Simulation summary

At the DFT-r2SCAN level, RuCu3Al3 (R3m, No. 160) (+1% strain applied along the [11-20] axis) shows an average transverse strain of -0.384 %.
At the DFT-PBEsol level, LiIr2AgO6 (R3, No. 146) (+2% strain applied along the [11-20] axis) shows an average transverse strain of -0.854 %.
At the DFT-r2SCAN level, Hf2Ni4ZnGa (P-3m1) (+0.8% uniaxial strain along [1-100]) shows an average transverse strain of -0.267 %.
According to DFT-r2SCAN, Ti4AgAl5 (P4/mmm) (+1.6% uniaxial strain along [001]) has an average transverse strain of -0.507 %.
At the DFT-r2SCAN level, Ta5Nb (P-3m1, No. 164) (+1.5% strain applied along the [0001] axis) shows an average transverse strain of -0.504 %.
At the DFT-PBEsol level, Fe5Pt4Ni (P4/mmm, No. 123) (+0.75% strain applied along the [001] axis) shows an average transverse strain of -0.224 %.
According to DFT-r2SCAN, CrSn2O6 (P42/mnm) (-0.8% uniaxial strain along [110]) has an average transverse strain of 0.129 %.
At the DFT-HSE06 level, Cu2CdHfSe4 (I-42m, No. 121) (-1% strain applied along the [001] axis) shows an average transverse strain of 0.380 %.
According to DFT-HSE06, Ga2Al5P7 (R3m) (-1% uniaxial strain along [11-20]) has an average transverse strain of 0.217 %.
At the DFT-r2SCAN level, Nb3W4Mo (P4/mmm, No. 123) (-1% strain applied along the [110] axis) shows an average transverse strain of 0.351 %.
At the DFT-r2SCAN level, Ba3FeSn2O9 (P-3m1, No. 164) (+0.8% strain applied along the [11-20] axis) shows an average transverse strain of -0.205 %.
At the DFT-HSE06 level, corundum-type indium(III) sulfide (+1% strain applied along the [11-20] axis) shows an average transverse strain of -0.352 %.
According to DFT-r2SCAN, CuAl2-type dichromium boride (+1% strain applied along the [001] axis) has an average transverse strain of -0.280 %.
According to HSE06+D3, 3R-WS2 (R3m) (+1.5% uniaxial strain along [1-100]) has an average transverse strain of -0.352 %.
According to DFT-HSE06, ilmenite-type ZnTiO3 (R-3) (+1% uniaxial strain along [0001]) has an average transverse strain of -0.205 %.
According to DFT-PBEsol, O3-sodium cobalt oxide (R-3m, No. 166) (-1% strain applied along the [1-100] axis) has an average transverse strain of 0.261 %.
According to DFT-PBEsol, digadolinium carbide (R-3m, No. 166) (-2% strain applied along the [0001] axis) has an average transverse strain of 0.245 %.
According to DFT-r2SCAN, TaW4MoAs6 (P3m1, No. 156) (+0.8% strain applied along the [0001] axis) has an average transverse strain of -0.475 %.
At the DFT-HSE06 level, NaLiZnO2 (P3m1, No. 156) (-3.6% strain applied along the [0001] axis) shows an average transverse strain of 0.848 %.
According to r²SCAN+D3(BJ), 1T-PtSe2 (P-3m1) (-0.5% uniaxial strain along [11-20]) has an average transverse strain of 0.295 %.
According to DFT-HSE06, Pb5SnS3Te3 (P3m1, No. 156) (+1.2% strain applied along the [0001] axis) has an average transverse strain of -0.369 %.
According to r²SCAN+D3(BJ), Pt3ZrTeSe7 (P3m1, No. 156) (+1.5% strain applied along the [11-20] axis) has an average transverse strain of -0.716 %.
At the r²SCAN+D3(BJ) level, NbMo2S3Se3 (P3m1, No. 156) (-1% strain applied along the [1-100] axis) shows an average transverse strain of 0.237 %.
According to DFT-r2SCAN, infinite-layer SrCuO2 (P4/mmm, No. 123) (-1.5% strain applied along the [001] axis) has an average transverse strain of 0.189 %.